First-principles data

Within DFT-r2SCAN, LiS3Ta (Pnma, orthorhombic) (+1% equibiaxial strain in (010)) is found to have a harmonic mean of the directional hole effective masses of 1.036 m_e.

C22H10Cl4N2 (P-1, triclinic) (at 6 gigapascals) was studied in BEEF-vdW (remark: doubtful), where its harmonic mean of the directional hole effective masses equals 1.734 m_e.

Within r²SCAN+D3(BJ)-ATM, C6H11NO2 (P-1) (remark: doubtful) is found to have a harmonic mean of the directional hole effective masses of 4.293 m_e.

Within DFT (LDA), KNaSr2Cl6 (R3) (-0.8% biaxial strain in the (10-10) plane) (remark: doubtful) is found to have a harmonic mean of the directional hole effective masses of 1.614 m_e.

Within EV93, Mg2Hg3ZnS6 (P3m1) is found to have a harmonic mean of the directional hole effective masses of 0.470 m_e.

As2S3 (P-1, triclinic) (+1.5% [010] uniaxial strain, lateral dimensions fixed) was studied in r²SCAN+D3(BJ), where its harmonic mean of the directional hole effective masses equals 1.393 m_e, its elastic strain energy equals 0.507 meV/atom and its uniaxial stress (+ tensile, − compressive) equals 0.502 GPa.

Within r²SCAN+D3(BJ), C34H16 (P21/c, monoclinic) is found to have a harmonic mean of the directional hole effective masses of 2.586 m_e.

N (P-1) (+0.75% uniaxial strain along [010]) was studied in rev-vdW-DF2 (remark: doubtful), where its harmonic mean of the directional hole effective masses equals 5.072 m_e.

Hf3O18Ti3Y4 (Cm, monoclinic) was studied in vdW-DF3-opt1 (remark: doubtful), where its harmonic mean of the directional hole effective masses equals 1.400 m_e.

Within TASK, HLiSeZn (R-3m, rhombohedral) is found to have a harmonic mean of the directional hole effective masses of 0.581 m_e.

Ba3Ge2O6Sr (P-3m1, trigonal) was studied in DFT-PBEsol, where its harmonic mean of the directional hole effective masses equals 1.001 m_e, its polycrystalline shear modulus in the Voigt-Reuss-Hill approximation equals 13.24 GPa, its VRH-averaged elastic modulus E equals 37.31 GPa, its C11 equals 102.3 GPa and its C12 equals 59.24 GPa.

Within PBEsol+D4, Cs2AuH5 (I4mm) (-3% biaxial strain in the (001) plane, other dimensions held) is found to have a harmonic mean of the directional hole effective masses of 1.029 m_e, an elastic strain energy of 3.494 meV/atom and an average in-plane stress (tensile positive) of -0.926 GPa.

Within DFT-r2SCAN, AuNa3S2 (R32, rhombohedral) (keeping the Ag3AuS2 lattice) is found to have a harmonic mean of the directional hole effective masses of 1.375 m_e.

Within DFT-PBEsol, AsRuS (P21, monoclinic) (keeping the RuAsSe lattice) is found to have a harmonic mean of the directional hole effective masses of 1.311 m_e.

Within rVV10, ClIZr (P1, triclinic) (atomic ordering with P1 symmetry) is found to have a harmonic mean of the directional hole effective masses of 0.934 m_e, a polycrystalline shear modulus in the Voigt-Reuss-Hill approximation of 14.97 GPa, a VRH-averaged elastic modulus E of 37.91 GPa, a highest Gamma-point phonon wavenumber of the calculated cell of 290.1 1/cm, a relative energy E_rel (reference: C2/m ordering) of 35.31 meV/atom and a Hill-averaged Poisson ratio of 0.266.

SSeTl (P21/c, monoclinic) was studied in rev-vdW-DF2 (remark: doubtful: the cell's symmetry or starting geometry may have kept it from a lower structure), where its harmonic mean of the directional hole effective masses equals 0.394 m_e.

Experimentally, PbTe (rock salt, Fm-3m) has a hole mass of 0.2 m_e. Within vdW-DF-C09, PbTe (Cmcm) is found to have a harmonic mean of the directional hole effective masses of 0.169 m_e.

Within HISS, C10H8N6 (P21, monoclinic) (at 0.5 gigapascals) (remark: doubtful) is found to have a harmonic mean of the directional hole effective masses of 8.859 m_e.

BrCN (R3m, rhombohedral) was studied in rVV10, where its harmonic mean of the directional hole effective masses equals 1.572 m_e, its polycrystalline shear modulus in the Voigt-Reuss-Hill approximation equals 6.88 GPa, its VRH-averaged elastic modulus E equals 17.71 GPa, its C11 equals 15.79 GPa and its C12 equals 6.17 GPa.

Within DFT-HSE06, BiLi9Sb2 (Immm, orthorhombic) (ε_biax = +1.5% in the (001) plane, all other strains zero) (remark: doubtful: the k-points may have missed a band edge, or a crossing of bands) is found to have a harmonic mean of the directional hole effective masses of 0.247 m_e.

Ca2S3SeZn2 (P3m1, trigonal) was studied in DFT-PBEsol, where its harmonic mean of the directional hole effective masses equals 0.406 m_e.

Within MS0, CdGaGeInN4 (I-4, tetragonal) (under uniaxial strain of -1% in the [100] direction) is found to have a harmonic mean of the directional hole effective masses of 0.233 m_e, an elastic strain energy of 0.606 meV/atom and a uniaxial stress (+ tensile, − compressive) of -1.225 GPa.

Within optB88-vdW, C6H6O4 (P21, monoclinic) (at 4 gigapascals) is found to have a harmonic mean of the directional hole effective masses of 2.492 m_e.

delafossite CuLaO2 (-3% equibiaxial strain in (11-20)) was studied in DFT-PBEsol (remark: doubtful), where its harmonic mean of the directional hole effective masses equals 1.838 m_e.